Simulation summary

DFT-r2SCAN run on NiLa2N3 [Immm, #71] finished: absorption cross section per unit volume of a small sphere in water from 400 to 700 nm = 13 μm²/μm³, absorption cross section per unit volume of a small sphere in water from 700 to 1350 nm = 6.1 μm²/μm³
DFT-r2SCAN run on Ir3Mg2Si [R-3m, #166] finished: absorption cross section per unit volume of a small sphere in water from 400 to 700 nm = 14 μm²/μm³, absorption cross section per unit volume of a small sphere in water from 700 to 1350 nm = 4.8 μm²/μm³
DFT-r2SCAN run on SnPd3Ba3 [Cmcm, #63] finished: absorption cross section per unit volume of a small sphere in water from 400 to 700 nm = 24 μm²/μm³, absorption cross section per unit volume of a small sphere in water from 700 to 1350 nm = 7.8 μm²/μm³
DFT-r2SCAN run on Al6Cu6Zr [Immm, #71] finished: absorption cross section per unit volume of a small sphere in water from 400 to 700 nm = 14 μm²/μm³, absorption cross section per unit volume of a small sphere in water from 700 to 1350 nm = 5.1 μm²/μm³
DFT-r2SCAN run on AlZr2 [I4/mcm, #140] finished: absorption cross section per unit volume of a small sphere in water from 400 to 700 nm = 18 μm²/μm³, absorption cross section per unit volume of a small sphere in water from 700 to 1350 nm = 6.6 μm²/μm³
DFT-r2SCAN run on Ga8Pd4La [I4/mmm, #139] finished: absorption cross section per unit volume of a small sphere in water from 400 to 700 nm = 15 μm²/μm³, absorption cross section per unit volume of a small sphere in water from 700 to 1350 nm = 4.2 μm²/μm³
DFT-r2SCAN run on Co3YSi2 [Imma, #74] finished: absorption cross section per unit volume of a small sphere in water from 400 to 700 nm = 17 μm²/μm³, absorption cross section per unit volume of a small sphere in water from 700 to 1350 nm = 5.2 μm²/μm³
DFT-r2SCAN run on RhZrMg [P4/nmm, #129] finished: absorption cross section per unit volume of a small sphere in water from 400 to 700 nm = 12 μm²/μm³, absorption cross section per unit volume of a small sphere in water from 700 to 1350 nm = 5.6 μm²/μm³
DFT-r2SCAN run on CaScSn2 [Amm2] finished: absorption cross section per unit volume of a small sphere in water from 400 to 700 nm = 13 μm²/μm³, absorption cross section per unit volume of a small sphere in water from 700 to 1350 nm = 7.3 μm²/μm³
DFT-r2SCAN run on MnPd3 [I4/mmm] finished: absorption cross section per unit volume of a small sphere in water from 400 to 700 nm = 14 μm²/μm³, absorption cross section per unit volume of a small sphere in water from 700 to 1350 nm = 4.9 μm²/μm³
DFT-r2SCAN run on CrFeRh6 [P4/mmm] finished: absorption cross section per unit volume of a small sphere in water from 400 to 700 nm = 8.0 μm²/μm³, absorption cross section per unit volume of a small sphere in water from 700 to 1350 nm = 2.2 μm²/μm³
DFT-r2SCAN run on Cu7Sr2 [R-3m, #166] finished: absorption cross section per unit volume of a small sphere in water from 400 to 700 nm = 28 μm²/μm³, absorption cross section per unit volume of a small sphere in water from 700 to 1350 nm = 3.7 μm²/μm³
DFT-r2SCAN run on GaPd6Ba2Si [C2/m, #12] finished: absorption cross section per unit volume of a small sphere in water from 400 to 700 nm = 18 μm²/μm³, absorption cross section per unit volume of a small sphere in water from 700 to 1350 nm = 6.7 μm²/μm³
DFT-r2SCAN run on Ni5SnSi [P4/mmm] finished: absorption cross section per unit volume of a small sphere in water from 400 to 700 nm = 22 μm²/μm³, absorption cross section per unit volume of a small sphere in water from 700 to 1350 nm = 3.7 μm²/μm³
DFT-r2SCAN run on Al2Zn2Pr [I4/mmm, #139] finished: absorption cross section per unit volume of a small sphere in water from 400 to 700 nm = 12 μm²/μm³, absorption cross section per unit volume of a small sphere in water from 700 to 1350 nm = 4.8 μm²/μm³
DFT-r2SCAN run on ordered Mg1.5Zn3.5Ag [R-3m, #166] finished: absorption cross section per unit volume of a small sphere in water from 400 to 700 nm = 8.9 μm²/μm³, absorption cross section per unit volume of a small sphere in water from 700 to 1350 nm = 2.2 μm²/μm³
DFT-r2SCAN run on In3La2Ba [P4/mmm, #123] finished: absorption cross section per unit volume of a small sphere in water from 400 to 700 nm = 23 μm²/μm³, absorption cross section per unit volume of a small sphere in water from 700 to 1350 nm = 4.8 μm²/μm³
DFT-r2SCAN run on ordered BaIn0.5Ga3.5 [P-4m2, #115] finished: absorption cross section per unit volume of a small sphere in water from 400 to 700 nm = 11 μm²/μm³, absorption cross section per unit volume of a small sphere in water from 700 to 1350 nm = 4.7 μm²/μm³
DFT-r2SCAN run on In3NiMg2 [Cmcm, #63] finished: absorption cross section per unit volume of a small sphere in water from 400 to 700 nm = 10 μm²/μm³, absorption cross section per unit volume of a small sphere in water from 700 to 1350 nm = 3.5 μm²/μm³
DFT-r2SCAN run on Cu2BaAs4 [Fddd, #70] finished: absorption cross section per unit volume of a small sphere in water from 400 to 700 nm = 13 μm²/μm³, absorption cross section per unit volume of a small sphere in water from 700 to 1350 nm = 4.7 μm²/μm³
DFT-r2SCAN run on In3Sr [Pmmn, #59] finished: absorption cross section per unit volume of a small sphere in water from 400 to 700 nm = 12 μm²/μm³, absorption cross section per unit volume of a small sphere in water from 700 to 1350 nm = 3.3 μm²/μm³
DFT-r2SCAN run on SnCu2La [P6_3/mmc, #194] finished: absorption cross section per unit volume of a small sphere in water from 400 to 700 nm = 15 μm²/μm³, absorption cross section per unit volume of a small sphere in water from 700 to 1350 nm = 7.5 μm²/μm³
DFT-r2SCAN run on AgPd8Te2 [C2/m, #12] finished: absorption cross section per unit volume of a small sphere in water from 400 to 700 nm = 17 μm²/μm³, absorption cross section per unit volume of a small sphere in water from 700 to 1350 nm = 4.6 μm²/μm³
DFT-r2SCAN run on BiZrMg6 [Amm2, #38] finished: absorption cross section per unit volume of a small sphere in water from 400 to 700 nm = 12 μm²/μm³, absorption cross section per unit volume of a small sphere in water from 700 to 1350 nm = 3.4 μm²/μm³